Sb [Im-3m] by PET-OMat-S (machine-learned potential) -> longitudinal speed of sound in a polycrystal 3.379 km/s, transverse speed of sound in a polycrystal 1.526 km/s, elastic Debye temperature 170.2 K; vs measured: Sb (R-3m): longitudinal speed of sound = 3.14 km/s (298 K), transverse speed of sound = 1800 m/s, or 1.8 km/s (295 K), Debye temperature = 200 K (calorimetric, heat capacity Debye fit)
zinc-blende cadmium sulfide by PET-OMat-S (machine-learned potential) -> longitudinal speed of sound in a polycrystal 4.135 km/s, transverse speed of sound in a polycrystal 2.014 km/s, elastic Debye temperature 226.9 K; vs measured: CdS (P63mc): longitudinal speed of sound = 4.5 km/s (single crystal, 300 K, piezoelectrically active mode), Debye temperature = 219 K; CdS (hexagonal, point group 6mm, P63mc): transverse speed of sound = 1800 m/s, or 1.8 km/s (single crystal, shear mode)
Na4H3F [Pm-3m] by PW91 -> longitudinal speed of sound in a polycrystal 5.735 km/s, transverse speed of sound in a polycrystal 3.520 km/s, elastic Debye temperature 484.4 K
In<sub>2</sub>Al<sub>3</sub>BN<sub>6</sub> [P1] by PBEsol -> longitudinal speed of sound in a polycrystal 8.142 km/s, transverse speed of sound in a polycrystal 4.588 km/s, elastic Debye temperature 685.7 K